DFT results

Formula  Space group  Case  Theory  Remark  Result
B₂Cr₂Pt  Immm, No. 71  -  MACE-MPA-0 (machine-learned potential)  not the ground state; doubtful: the cell is unstable against strain in DFT  bulk modulus B_0 239 GPa
HfIrMnSn  F-43m, No. 216  -  MACE-MPA-0 (machine-learned potential)  -  volume 16.8 Å3/atom
CGe₃Pb₂  Cm, No. 8  P = 2 GPa  r²SCAN  -  first-shell Pb bond distance (max.) 2.378 Å; ΔV/V_0 -3.025 %
Cs2NaScCl6 double perovskite  Fm-3m  +1% biaxial strain in the (001) plane  mBEEF  -  strain-induced change in total energy 0.456 meV atom⁻¹; average in-plane normal stress (+ tensile, − compressive) 0.412 GPa
C₁₂H₁₀Cl₂ZnN₂O₄  P-1, No. 2  uniaxial strain ∥ [100]: -3%  DD-PBE0  -  computed E_gap 4.98 eV
FeRu₂Ti₃  P4/mmm, No. 123  P = 3 GPa  PBEsol  -  average DOS within approximately ±0.2 eV of the Fermi level 0.323 states/eV per atom
Au₂CuSn₄  C2/m, No. 12  biaxially strained by +3% in the (010) plane  PBEsol  doubtful  strain-induced change in total energy 10.54 meV atom⁻¹
AgMnSe₄SnZn  C2, No. 5  magnetic ordering: UUD  PBEsol  -  net spin moment 0.16 μB per atom
As₄B₂GaIn  Cm, No. 8  P = 2.5 GPa  r2SCANh  -  computed lowest direct bandgap 0.962 eV; 50th-percentile optical transition energy 4.973 eV
Ge₂MnSSe₂  Imm2, No. 44  -  SOGGA11  -  largest single-site spin moment (m_max) 4.328 μB
Br₄Cl₂CsLiTe  C2, No. 5  -  PBEsol  -  computed lowest direct bandgap 2.727 eV
CoPt2Cu2Al  Fmm2  at 12 GPa  r²SCAN  -  computed E_gap 0.00 eV
Al₃As₃GaSb  P3m1, No. 156  -  PBEsol  -  bulk modulus B_0 65 GPa
C28H22O2S4  P21/c  -  LDA  -  electron band mass 2.94 m_0
Fe2AlB2  Cmmm  -  r²SCAN  -  first-shell B bond distance (max.) 1.740 Å
Au₂P₂Sr  I4/mmm, No. 139  -  HSE06  -  volume 20.0 Å3/atom